{"formula": "monoclinic PdAgSb₆", "sg": "C2/m", "xc": "r2SCAN+rVV10", "occupation n_5p per Sb atom": 3.3, "EF-referenced center of mass of the occupied Sb 5p partial DOS [eV]": -3.24}
{"formula": "monoclinic CuAu₅Ge", "sg": "C2/c", "xc": "r2SCAN", "occupation n_4p per Ge atom": 3.1, "EF-referenced center of mass of the occupied Ge 4p partial DOS [eV]": -4.31}
{"formula": "NbPt9Al2", "sg": "P4/mmm", "xc": "r2SCAN", "occupation n_4d per Nb atom": 4.0, "EF-referenced center of mass of the occupied Nb 4d partial DOS [eV]": -4.10, "occupation n_5d per Pt atom": 8.9, "EF-referenced center of mass of the occupied Pt 5d partial DOS [eV]": -3.83, "occupation n_3p per Al atom": 2.1, "EF-referenced center of mass of the occupied Al 3p partial DOS [eV]": -5.12}
{"formula": "tetragonal Y₂Pt₄AgGe₃", "sg": "P4̄m2", "xc": "r2SCAN", "occupation n_4s per Ge atom": 1.4, "EF-referenced center of mass of the occupied Ge 4s partial DOS [eV]": -9.48, "occupation n_4p per Ge atom": 3.0, "EF-referenced center of mass of the occupied Ge 4p partial DOS [eV]": -4.11}
{"formula": "triclinic ErMoO₄Br", "sg": "P1̄", "xc": "r2SCAN", "occupation n_5d per Er atom": 1.2, "centroid of the occupied Er 5d PDOS (E_VBM = 0) [eV]": -3.88, "occupation n_4d per Mo atom": 3.4, "centroid of the occupied Mo 4d PDOS (E_VBM = 0) [eV]": -5.39, "occupation n_2p per O atom": 4.7, "centroid of the occupied O 2p PDOS (E_VBM = 0) [eV]": -3.73}
{"formula": "Mg6PdGa", "sg": "I4/mmm", "xc": "r2SCAN", "occupation n_4d per Pd atom": 9.6, "EF-referenced center of mass of the occupied Pd 4d partial DOS [eV]": -3.30, "occupation n_4s per Ga atom": 1.7, "EF-referenced center of mass of the occupied Ga 4s partial DOS [eV]": -6.42, "occupation n_4p per Ga atom": 3.5, "EF-referenced center of mass of the occupied Ga 4p partial DOS [eV]": -2.90}
{"formula": "Cs6Si2OS6", "sg": "P21/c", "xc": "r2SCAN+rVV10", "occupation n_3p per S atom": 5.0, "centroid of the occupied S 3p PDOS (E_VBM = 0) [eV]": -1.11}
{"formula": "tetragonal Y₂InGa₂", "sg": "P4/mbm", "xc": "r2SCAN", "occupation n_4s per Ga atom": 1.1, "EF-referenced center of mass of the occupied Ga 4s partial DOS [eV]": -6.49, "occupation n_4p per Ga atom": 2.3, "EF-referenced center of mass of the occupied Ga 4p partial DOS [eV]": -2.33}
{"formula": "BaBiBS4", "sg": "P21/m", "xc": "r2SCAN", "occupation n_5p per Ba atom": 6.0, "centroid of the occupied Ba 5p PDOS (E_VBM = 0) [eV]": -12.32, "occupation n_6s per Bi atom": 2.0, "centroid of the occupied Bi 6s PDOS (E_VBM = 0) [eV]": -9.75, "occupation n_6p per Bi atom": 2.1, "occupation n_2p per B atom": 2.3}
{"formula": "orthorhombic ScZnGaAl", "sg": "Pmmm", "xc": "r2SCAN", "occupation n_4p per Ga atom": 2.6, "EF-referenced center of mass of the occupied Ga 4p partial DOS [eV]": -3.19, "occupation n_3p per Al atom": 2.4, "EF-referenced center of mass of the occupied Al 3p partial DOS [eV]": -3.44}
{"formula": "triclinic CsPr(CO₃)₂", "sg": "P1̄", "xc": "r2SCAN", "occupation n_2p per O atom": 4.7, "centroid of the occupied O 2p PDOS (E_VBM = 0) [eV]": -2.82}
{"formula": "rhombohedral La₈NTe₃S₃", "sg": "R3̄m", "xc": "r2SCAN+rVV10", "occupation n_5s per Te atom": 1.6, "EF-referenced center of mass of the occupied Te 5s partial DOS [eV]": -11.96, "occupation n_5p per Te atom": 4.4, "EF-referenced center of mass of the occupied Te 5p partial DOS [eV]": -3.65, "occupation n_3p per S atom": 4.4, "EF-referenced center of mass of the occupied S 3p partial DOS [eV]": -4.69}
{"formula": "monoclinic KZn₄(BO₃)₃", "sg": "P2/c", "xc": "r2SCAN", "occupation n_2p per O atom": 5.2, "centroid of the occupied O 2p PDOS (E_VBM = 0) [eV]": -3.28}
{"formula": "tetragonal La₂RhPt₄Ga₃", "sg": "P4̄m2", "xc": "r2SCAN", "occupation n_5d per La atom": 2.0, "EF-referenced center of mass of the occupied La 5d partial DOS [eV]": -2.95, "occupation n_4f per La atom": 0.2, "EF-referenced center of mass of the occupied La 4f partial DOS [eV]": -2.21, "occupation n_4d per Rh atom": 8.4, "EF-referenced center of mass of the occupied Rh 4d partial DOS [eV]": -2.00}
{"formula": "trigonal Bi₂Ge₂S₅", "sg": "P3̄m1", "xc": "r2SCAN+rVV10", "occupation n_6s per Bi atom": 2.0, "centroid of the occupied Bi 6s PDOS (E_VBM = 0) [eV]": -10.55, "occupation n_6p per Bi atom": 2.2, "occupation n_4s per Ge atom": 1.9, "centroid of the occupied Ge 4s PDOS (E_VBM = 0) [eV]": -6.69, "occupation n_4p per Ge atom": 1.8}
{"formula": "LaYNi2B2N2", "sg": "P4mm", "xc": "r2SCAN", "occupation n_5d per La atom": 1.7, "EF-referenced center of mass of the occupied La 5d partial DOS [eV]": -3.73, "occupation n_4f per La atom": 0.2, "EF-referenced center of mass of the occupied La 4f partial DOS [eV]": -2.97, "occupation n_4d per Y atom": 1.6, "EF-referenced center of mass of the occupied Y 4d partial DOS [eV]": -3.55}
{"formula": "rhombohedral TaV(PO₄)₃", "sg": "R3c", "xc": "r2SCAN+U", "occupation n_2p per O atom": 5.0, "centroid of the occupied O 2p PDOS (E_VBM = 0) [eV]": -4.15}
{"formula": "cubic Sc₃Cu₃Sb₄", "sg": "I4̄3d", "xc": "r2SCAN", "occupation n_5p per Sb atom": 3.9, "centroid of the occupied Sb 5p PDOS (E_VBM = 0) [eV]": -3.14}
{"formula": "cubic TiCrRhZn", "sg": "F4̄3m", "xc": "r2SCAN", "occupation n_3d per Zn atom": 9.9, "EF-referenced center of mass of the occupied Zn 3d partial DOS [eV]": -7.32}
{"formula": "C12H17OP", "sg": "P21", "xc": "r2SCAN+rVV10", "occupation n_2p per C atom": 3.1, "centroid of the occupied C 2p PDOS (E_VBM = 0) [eV]": -4.08, "occupation n_1s per H atom": 0.7, "centroid of the occupied H 1s PDOS (E_VBM = 0) [eV]": -4.71, "occupation n_3p per P atom": 1.9, "centroid of the occupied P 3p PDOS (E_VBM = 0) [eV]": -4.33}
{"formula": "orthorhombic Hf₃Ga", "sg": "Cmcm", "xc": "r2SCAN", "occupation n_5d per Hf atom": 3.0, "EF-referenced center of mass of the occupied Hf 5d partial DOS [eV]": -1.55, "occupation n_4s per Ga atom": 1.1, "EF-referenced center of mass of the occupied Ga 4s partial DOS [eV]": -6.73, "occupation n_4p per Ga atom": 2.5, "EF-referenced center of mass of the occupied Ga 4p partial DOS [eV]": -2.47}
{"formula": "MgAg5Ga6", "sg": "C2/m", "xc": "r2SCAN", "occupation n_4d per Ag atom": 9.8, "EF-referenced center of mass of the occupied Ag 4d partial DOS [eV]": -5.29, "occupation n_4s per Ga atom": 1.3, "EF-referenced center of mass of the occupied Ga 4s partial DOS [eV]": -6.12, "occupation n_4p per Ga atom": 2.3, "EF-referenced center of mass of the occupied Ga 4p partial DOS [eV]": -3.63}
{"formula": "monoclinic Rb₂Cd₂TeSe₂", "sg": "C2/m", "xc": "r2SCAN+rVV10", "occupation n_5p per Te atom": 5.3, "centroid of the occupied Te 5p PDOS (E_VBM = 0) [eV]": -1.59, "occupation n_4p per Se atom": 5.2, "centroid of the occupied Se 4p PDOS (E_VBM = 0) [eV]": -2.69}
{"formula": "monoclinic Sr₆Sb₂N", "sg": "P2₁/c", "xc": "r2SCAN+rVV10", "occupation n_5s per Sb atom": 1.8, "EF-referenced center of mass of the occupied Sb 5s partial DOS [eV]": -9.91, "occupation n_5p per Sb atom": 4.9, "EF-referenced center of mass of the occupied Sb 5p partial DOS [eV]": -3.12, "occupation n_2p per N atom": 4.9, "EF-referenced center of mass of the occupied N 2p partial DOS [eV]": -3.23}